DFT results

Nb₆YKCl₁₈ (space group R3) by r2SCAN+rVV10 => formation energy -1.85 eV/atom
Pd₅MgSi (space group P4/mmm), (001) face by r2SCAN => adsorption energy of whole H2 in r2SCAN -0.44 eV
TlCa2W2ReO12 (space group C2/c) by r2SCAN => volume 14.4 Å³/atom
Zr₄Hf₄RbCsN₁₀ (space group P2/m) by r2SCAN => shear modulus 95 GPa, Young's modulus 240 GPa
BiAlNb₆ (space group P4/nmm) by r2SCAN => formation energy -0.10 eV/atom
In₄SbAs₃ (space group P4̄3m) by r2SCAN+rVV10 => shear modulus 26 GPa, Young's modulus 68 GPa
Au₃CuTi₄ (space group P4mm) by r2SCAN => shear modulus 67 GPa, Young's modulus 176 GPa
MgTeO₃ (space group P6₃22) by r2SCAN+rVV10 => density 4.53 g/cm³, energy above competing phases 25 meV/atom, cohesive energy 4.51 eV/atom
WEr₄N₄ (space group P4/nmm), (001) face by r2SCAN => surface energy 1.23 J/m2
MoO₂ (space group Pnma), (101) face by r2SCAN => adsorption energy of whole H2 in r2SCAN -0.38 eV
VNiO₃ (space group Cmcm) by r2SCAN => formation energy -2.00 eV/atom
Ba (space group Im3̄m), (100) face by r2SCAN => surface energy 0.34 J/m2
MgRa₂H₂S₂ (space group P4̄m2) by HSE06 => theoretical band gap 3.48 eV
Nb₄NiSe₈ (space group P6₃/mmc) by r2SCAN => density 6.65 g/cm³, energy above competing phases -11 meV/atom, cohesive energy 4.85 eV/atom, states at Fermi level 0.32 per eV per atom
ScSmS₃ (space group Pnma) by r2SCAN => bulk modulus 81 GPa
AlCu₇ (space group Fm3̄m) by r2SCAN => shear modulus 56 GPa, Young's modulus 150 GPa
BeHgS₂ (space group I4̄2d), (110) face by r2SCAN+rVV10 => semilocal ionisation energy 6.14 eV, semilocal electron affinity 4.25 eV
Tb2FeSi2 (space group C2/m) by r2SCAN (remark: 4f moments left out) => magnetic moment 0.00 μB/atom
RuCuO₂ (space group R3̄m), (112̄3) face by LDA => work function 5.12 eV
Al₂BeGeAs₄ (space group I4̄2m) by r2SCAN => bulk modulus 75 GPa
SiSe₂ (space group I4̄2d), (110) face, slab: large by the study of adsorption in HSE06+D4 (starting from r2SCAN+rVV10's structures) => adsorption energy of CO by HSE06+D4 -0.38 eV
ZnTlB₅O₁₀ (space group P2₁/c) by r2SCAN => shear modulus 60 GPa, Young's modulus 154 GPa
Cr4AlB5 (space group Cmcm) by r2SCAN (remark: the magnetic order is undecided) => magnetic moment 0.00 μB/atom
GeSiSe₃ (space group P2₁/c) by r2SCAN+D4 => density 4.34 g/cm³, energy above competing phases 117 meV/atom
Ir₂AlO₆ (space group C2/m) by r2SCAN => volume 10.1 Å³/atom
Ga3PSe3 (space group C2221) by HSE06 => theoretical least direct gap 2.12 eV
AlBeAgTe₃ (space group P2₁) by r2SCAN+rVV10, without spin-orbit coupling, at 300 K => density-of-states mass of the electrons 1.29 mₑ, density-of-states mass of the holes 0.83 mₑ
Hg(HF2)F·H2O (space group P21/m) by r2SCAN+rVV10 => density 6.05 g/cm³, cohesive energy 3.10 eV/atom
Ti₃ZrO₈ (space group C222) by HSE06 => theoretical least direct gap 3.78 eV, theoretical band gap with spin-orbit coupling 3.78 eV
In₃B₇N₁₀ (space group P6̄) by r2SCAN => density 3.98 g/cm³, energy above competing phases 83 meV/atom, cohesive energy 5.83 eV/atom
Cu6PtO8 (space group P-1) by r2SCAN+U => largest atomic moment 0.66 μB, magnetisation 0.00 T, lead of parallel spins over the best other order -64 meV per magnetic atom
GeSiB₅ (space group Cm) by r2SCAN => magnetic moment 0.00 μB/atom